Computed values

With CCSD(T)//ωB97X-D3(BJ), we obtain for the gas-phase ligand exchange via proton transfer HfCl4 + HN(CH3)2 → Hf(N(CH3)2)Cl3 + HCl (remark: the same calculation in ωB97M-V missed its lab check on transition metals' reaction enthalpies) an enthalpy of reaction at 298 K of 56.7 kJ/mol.
Calculations on the gas-phase protolysis MnCp2 + CH3SH → Mn(CH3S)Cp + CpH with PW6B95-D3(BJ)//ωB97X-D3(BJ) (remark: the same calculation in ωB97M-V missed its lab check on transition metals' reaction enthalpies; a ground state's spin is unsure) yield an enthalpy of reaction at 298 K of 26.8 kJ/mol.
With PBE0-D3(BJ)//ωB97X-D3(BJ), we obtain for the gas-phase formation of CoHCl and SiCl(CH3)3 from CoCl2 and SiH(CH3)3 via ligand exchange (remark: not checked against measurements) an enthalpy of reaction at 298 K of 38.7 kJ/mol.
With PW6B95-D3(BJ)//ωB97X-D3(BJ), we obtain for the gas-phase addition MoO2(acac)2 + HI -> MoO(acac)2(OH)I, where acac is acetylacetonate (acac: acetylacetonate) (remark: not checked against measurements) an enthalpy of reaction at 298 K of 20.3 kJ/mol.
With PBE0-D3(BJ)//ωB97X-D3(BJ), we obtain for the gas-phase oxidative addition IrH(CO)3 + SiH2Cl2 → IrH(SiH2Cl)Cl(CO)3 (remark: the same calculation in ωB97M-V missed its lab check on transition metals' reaction enthalpies) an enthalpy of reaction at 298 K of -40.4 kJ/mol.
Calculations on the gas-phase reaction GeCl4 + HBr → GeBrCl3 + HCl with r²SCAN-D4//ωB97X-D3(BJ) yield an enthalpy of reaction at 298 K of -6.0 kJ/mol.
Calculations on the gas-phase abstraction Al(C2H5)3 + Br → Al(CH3CH)(C2H5)2 + HBr with ωB97M-V//ωB97X-D3(BJ) yield an enthalpy of reaction at 298 K of 27.7 kJ/mol, a reaction free energy ΔG at 100 °C and 1 bar of 15.0 kJ/mol, a reaction free energy ΔG at 200 °C and 1 bar of 11.3 kJ/mol, a reaction free energy ΔG at 300 °C and 1 bar of 7.5 kJ/mol and a reaction free energy ΔG at 400 °C and 1 bar of 3.7 kJ/mol.
With ωB97M-V//ωB97X-D3(BJ), we obtain for the gas-phase formation of MoO2(SiCl3)Br and SiBrCl3 from MoO2Br2 and Si2Cl6 by silylation (remark: not checked against measurements; a species has a lower, rearranged form) an enthalpy of reaction at 298 K of 28.9 kJ/mol, a reaction free energy ΔG at 100 °C and 1 bar of 23.1 kJ/mol, a reaction free energy ΔG at 200 °C and 1 bar of 21.6 kJ/mol, a reaction free energy ΔG at 300 °C and 1 bar of 20.1 kJ/mol and a reaction free energy ΔG at 400 °C and 1 bar of 18.6 kJ/mol.
With r²SCAN-D4//ωB97X-D3(BJ), we obtain for the gas-phase protolysis SiH2I2 + CH3C(O)OH → SiHI2OC(CH3)(O) + H2 an enthalpy of reaction at 298 K of -76.9 kJ/mol.
With PBE0-D3(BJ)//ωB97X-D3(BJ), we obtain for the gas-phase reaction MoCl5 + CH3CH2OH → Mo(CH3CH2O)Cl4 + HCl (remark: the same calculation in ωB97M-V missed its lab check on transition metals' reaction enthalpies) an enthalpy of reaction at 298 K of -45.6 kJ/mol.
With ωB97M-V//ωB97X-D3(BJ), we obtain for the gas-phase reaction Ga(C2H5)I2 + HI → GaI3 + C2H6 an enthalpy of reaction at 298 K of -118.3 kJ/mol, a reaction free energy ΔG at 100 °C and 1 bar of -112.9 kJ/mol, a reaction free energy ΔG at 200 °C and 1 bar of -111.4 kJ/mol, a reaction free energy ΔG at 300 °C and 1 bar of -109.8 kJ/mol and a reaction free energy ΔG at 400 °C and 1 bar of -108.0 kJ/mol.
With PW6B95-D3(BJ)//ωB97X-D3(BJ), we obtain for the gas-phase formation of WH4(O) and AlH2Cl from WH3(O)Cl and AlH3 via ligand exchange (remark: not checked against measurements) an enthalpy of reaction at 298 K of 33.3 kJ/mol.
Calculations on the gas-phase abstraction V(N(CH3)2)4 + CH3 → V(CH3NCH2)(N(CH3)2)3 + CH4 with PBE0-D3(BJ)//ωB97X-D3(BJ) (remark: the same calculation in ωB97M-V missed its lab check on transition metals' reaction enthalpies; a ground state's spin is unsure) yield an enthalpy of reaction at 298 K of -87.7 kJ/mol.
Calculations on the gas-phase protolysis Mo(CH3O)2F4 + CH3OH → Mo(CH3O)3F3 + HF with ωB97M-V//ωB97X-D3(BJ) (ωB97X-V for some structures) (remark: this method missed its lab check on transition metals' reaction enthalpies) yield an enthalpy of reaction at 298 K of 3.1 kJ/mol, a reaction free energy ΔG at 100 °C and 1 bar of 11.5 kJ/mol, a reaction free energy ΔG at 200 °C and 1 bar of 14.6 kJ/mol, a reaction free energy ΔG at 300 °C and 1 bar of 17.8 kJ/mol and a reaction free energy ΔG at 400 °C and 1 bar of 21.0 kJ/mol.
Calculations on the gas-phase oxidative addition Mo(EtCp)2 + CH3CH2I → Mo(C2H5)(EtCp)2I with r²SCAN-D4//ωB97X-D3(BJ) (remark: the same calculation in ωB97M-V missed its lab check on transition metals' reaction enthalpies) yield an enthalpy of reaction at 298 K of -159.5 kJ/mol.
Calculations on the gas-phase reaction Ti(N(CH3)2)4 + SiH3NHSiH3 → Ti(N(SiH3)2)(N(CH3)2)3 + HN(CH3)2 (second reactant: a molecular model of an imide bridge; surface modeled: silicon nitride) with PBE0-D3(BJ)//ωB97X-D3(BJ) (remark: not checked against measurements) yield an enthalpy of reaction at 298 K of -29.3 kJ/mol.
With PBE0-D3(BJ)//ωB97X-D3(BJ), we obtain for the gas-phase protolysis SiCl(CH3)2(NH2) + NH3 → SiCl(CH3)(NH2)2 + CH4 an enthalpy of reaction at 298 K of -60.6 kJ/mol.
With ωB97M-V//ωB97X-D3(BJ), we obtain for the gas-phase protolysis Ni(CH2CHCH2)Cp + H2O2 → Ni(OOH)Cp + CH3CHCH2 (remark: this method missed its lab check on transition metals' reaction enthalpies) an enthalpy of reaction at 298 K of 0.6 kJ/mol, a reaction free energy ΔG at 100 °C and 1 bar of -15.3 kJ/mol, a reaction free energy ΔG at 200 °C and 1 bar of -19.3 kJ/mol, a reaction free energy ΔG at 300 °C and 1 bar of -23.2 kJ/mol and a reaction free energy ΔG at 400 °C and 1 bar of -27.0 kJ/mol.
Calculations on the bimolecular gas-phase abstraction step H + Ta(CH3)3Cl2 → Ta(CH2)(CH3)2Cl2 + H2 with CCSD(T)//ωB97X-D3(BJ) (remark: the same calculation in ωB97M-V missed its lab check on transition metals' reaction enthalpies) yield an enthalpy of reaction at 298 K of -27.3 kJ/mol.
With PW6B95-D3(BJ)//ωB97X-D3(BJ), we obtain for the gas-phase protolysis Ni(acac)2 + HI → Ni(acac)I + Hacac (Hacac: acetylacetone (enol), acac: acetylacetonate) (remark: the same calculation in ωB97M-V missed its lab check on transition metals' reaction enthalpies; a ground state's spin is unsure) an enthalpy of reaction at 298 K of 5.9 kJ/mol.
With PBE0-D3(BJ)//ωB97X-D3(BJ), we obtain for the gas-phase formation of NbH4F and AlH2F from NbH3F2 and AlH3 via ligand exchange (remark: not checked against measurements) an enthalpy of reaction at 298 K of 45.7 kJ/mol.
With ωB97M-V//ωB97X-D3(BJ), we obtain for the gas-phase abstraction Si(CH3)3(N(CH3)2) + CF3 → Si(CH2)(CH3)2(N(CH3)2) + CHF3 an enthalpy of reaction at 298 K of -21.5 kJ/mol, a reaction free energy ΔG at 100 °C and 1 bar of -22.3 kJ/mol, a reaction free energy ΔG at 200 °C and 1 bar of -22.4 kJ/mol, a reaction free energy ΔG at 300 °C and 1 bar of -22.4 kJ/mol and a reaction free energy ΔG at 400 °C and 1 bar of -22.5 kJ/mol.
Calculations on the gas-phase reaction CH3C(CH3)NCHCH2 → CH3C(CH2)NCHCH2 + H with RPBE//PBE0-D3(BJ) (remark: not checked against measurements) yield a reaction enthalpy at 298 K of 326.3 kJ/mol.
Calculations on the gas-phase reaction Hf(N(CH3)2)3Cp + Si(NH2)4 → Hf(N(CH3)2)2(NH2)Cp + Si(NH2)3(N(CH3)2) (second reactant: a molecular model of an amino group; surface modeled: silicon nitride) with ωB97M-V//ωB97X-D3(BJ) (remark: not checked against measurements) yield an enthalpy of reaction at 298 K of 0.8 kJ/mol, a reaction free energy ΔG at 100 °C and 1 bar of -5.2 kJ/mol, a reaction free energy ΔG at 200 °C and 1 bar of -7.1 kJ/mol, a reaction free energy ΔG at 300 °C and 1 bar of -9.0 kJ/mol and a reaction free energy ΔG at 400 °C and 1 bar of -10.9 kJ/mol.
With PW6B95-D3(BJ)//ωB97X-D3(BJ), we obtain for the gas-phase oxidative addition TaHCp2 + Si2H6 → TaH(SiH3)2Cp2 (remark: the same calculation in ωB97M-V missed its lab check on transition metals' reaction enthalpies; strong spin-orbit coupling is left out) an enthalpy of reaction at 298 K of -194.7 kJ/mol.
Calculations on the gas-phase oxidative addition IrCl3 + SiH2Cl2 → IrH(SiHCl2)Cl3 with PW6B95-D3(BJ)//ωB97X-D3(BJ) (remark: the same calculation in ωB97M-V missed its lab check on transition metals' reaction enthalpies; a species has a lower, rearranged form; strong spin-orbit coupling is left out; a species is a high-lying triplet, not what would really form) yield an enthalpy of reaction at 298 K of -103.7 kJ/mol.
Calculations on the gas-phase reaction Ru(NH2)F4 + NH3 → Ru(NH2)2F3 + HF with PW6B95-D3(BJ)//ωB97X-D3(BJ) (remark: the same calculation in ωB97M-V missed its lab check on transition metals' reaction enthalpies) yield an enthalpy of reaction at 298 K of -63.3 kJ/mol.
Calculations on the gas-phase abstraction Ru(Me-amd)2(CO)2 + CH3 → Ru(CH3NC(CH2)NCH3)(Me-amd)(CO)2 + CH4 (Me-amd: N,N'-dimethylacetamidinate) with r²SCAN-D4//ωB97X-D3(BJ) (remark: the same calculation in ωB97M-V missed its lab check on transition metals' reaction enthalpies) yield an enthalpy of reaction at 298 K of -48.2 kJ/mol.
With PW6B95-D3(BJ)//ωB97X-D3(BJ), we obtain for the gas-phase formation of AlH(CH3)Cl and Sn(CH3)Cl3 from AlH(CH3)2 and SnCl4 via ligand exchange (remark: not checked against measurements) an enthalpy of reaction at 298 K of -100.2 kJ/mol.
Calculations on the gas-phase silylation NbH3Cp2 + Si2H6 → NbH2(SiH3)Cp2 + SiH4 with ωB97M-V//ωB97X-D3(BJ) (remark: not checked against measurements) yield an enthalpy of reaction at 298 K of -49.6 kJ/mol, a reaction free energy ΔG at 100 °C and 1 bar of -39.3 kJ/mol, a reaction free energy ΔG at 200 °C and 1 bar of -36.5 kJ/mol, a reaction free energy ΔG at 300 °C and 1 bar of -33.5 kJ/mol and a reaction free energy ΔG at 400 °C and 1 bar of -30.6 kJ/mol.
Calculations on the insertion reaction SiBr4 + SiHCl → SiHBrClSiBr3 in the gas phase with ωB97M-V//ωB97X-D3(BJ) yield an enthalpy of reaction at 298 K of -190.8 kJ/mol, a reaction free energy ΔG at 100 °C and 1 bar of -133.5 kJ/mol, a reaction free energy ΔG at 200 °C and 1 bar of -117.0 kJ/mol, a reaction free energy ΔG at 300 °C and 1 bar of -100.6 kJ/mol and a reaction free energy ΔG at 400 °C and 1 bar of -84.1 kJ/mol.
Calculations on the gas-phase ligand exchange Ni(tmeda)Cl2 + Al(CH3)3 → Ni(tmeda)(CH3)Cl + Al(CH3)2Cl (tmeda: tetramethylethylenediamine) with PW6B95-D3(BJ)//ωB97X-D3(BJ) (remark: not checked against measurements; a ground state's spin is unsure) yield an enthalpy of reaction at 298 K of 26.5 kJ/mol.